Simulation summary

Crystal	Case	Functional	d_min(Br–Mo), adsorbate Br to surface Mo [Å]	Br–H bond length in the adsorbate [Å]
HBr adsorbed on the Mo(110) surface precovered with 3.6 × 10^14 Br atoms/cm²	in-plane cell area 1.12 nm²	rev-vdW-DF2	2.73	1.51